ωB97M-V/C-PCM//B3LYP-D4 predicts that aq. H₂O₂ oxidation of GeHF₂-SiH₃ (Ge-Si bond, SiGe cluster model) (3 further explicit waters, etchant at 1 mol/L, multistep oxidation) (remark: this method missed its lab check) has a Gibbs energy of the reactant complex relative to the separated reactants (25 °C) of 16.9 kJ/mol, a Gibbs energy of the first intermediate relative to the separated reactants (with the bond whole, 25 °C) of 49.4 kJ/mol, a Gibbs energy of the second intermediate relative to the separated reactants (with the bond broken and nothing in its place, 25 °C) of 28.7 kJ/mol, a Gibbs energy of the third transition state relative to the separated reactants (Ge-O forms, O-O breaks and H transfer, 25 °C) of 83.7 kJ/mol and a Gibbs energy of the product complex relative to the separated reactants (25 °C) of -438.2 kJ/mol. r²SCAN predicts that Li substituting for Cu at an intrinsic stacking fault (ISF) on (111) in copper (Fm3̄m) (remark: this method missed its lab check) has a change in the fault energy per 1% of sites (estimated for a dilute random solution) of -1.2 mJ/m². vdW-DF2 predicts that GaCl3 adsorbed on bare NiAl(110) (coverage 1.08 per nm², reacted: split into GaCl2 (on Al and Ni) and Cl (on Al and Ni), 1 Ga-Cl bond opened) (remark: the same calculation in r2SCAN+rVV10 missed its lab check; counts from the monomer, though the vapour can be largely dimers; other products may be lower) has a reactive adsorption energy from the gas (negative if exothermic) of -1.59 eV. ωB97M-V/SMD//B3LYP-D4 with 12 explicit outer waters gives the aqueous equilibrium [Sb(OH)4]⁻ + HF ⇌ [SbF(OH)3]⁻ + H2O (remark: not checked against measurements, and ωB97M-V/SMD's mean absolute error on binding constants is 1.8 log units) a log10 of the equilibrium constant at 25 °C of 9.6 and a standard Gibbs energy of reaction at 25 °C of -54.9 kJ/mol. r²SCAN ΔSCF on r²SCAN+rVV10 geometries gives an F atom (bonded to Si, and to Mo of the surface; one of 3 alike) of intact adsorbed SiF4 on pristine molybdenum (110) substrate (coverage 0.89 per nm²) (remark: not checked against measurements; at best metastable, as a reacted form is lower) a core-level F 1s binding-energy shift (relative to F bonded to Si in gaseous SiF4, after adding the adsorbate-free surface's work function) of -4.74 eV, an initial-state part of the F 1s shift (relative to F bonded to Si in gaseous SiF4, after adding the adsorbate-free surface's work function) of -0.61 eV and a final-state (screening) part of the F 1s shift (relative to F bonded to Si in gaseous SiF4, after adding the adsorbate-free surface's work function) of -4.13 eV. rev-vdW-DF2//r²SCAN+rVV10 predicts that the reaction SiHCl3(g) → SiHCl2* + Cl* (dissociative adsorption) at the two atoms of one dimer (bare Ge and bare Ge) on otherwise Cl-covered Ge(001)-2×1 (2.56 nm² cell) (remark: r2SCAN+rVV10 missed its lab check on barriers) has an activation barrier (from the adsorbed state) of 0.80 eV, a transition-state energy (relative to the separated reactants) of 0.18 eV, a reverse barrier of 1.14 eV and an overall barrier (largest rise from any state to a later one) of 0.80 eV. HSE06 gives Si incorporated on the In sublattice neighboring the O self-interstitial in cubic indium(III) oxide (charge +2, spin 1/2, on the In site with 6 O at a mean 2.19 Å, about C1 symmetry, nucleus: O with 1 O at 1.32 Å and 1 Si at 1.87 Å, part of the defect and with the most spin) (remark: the sign means little, as η is near 1) a quadrupole coupling eQVzz/h of ¹⁷O of -13.6 MHz and a field-gradient asymmetry η of 0.95. a collision-limit estimate on PBE0-D3(BJ) predicts that the gas-phase reaction ZrCl3(acac) → ZrCl3 + acac (acac: acetylacetonato) (remark: not checked against measurements) has a log10 of an upper bound on the high-pressure rate constant in s⁻¹ (200 °C) of -33.7, a log10 of an upper bound on the high-pressure rate constant in s⁻¹ (300 °C) of -24.3 and a log10 of an upper bound on the high-pressure rate constant in s⁻¹ (400 °C) of -17.7.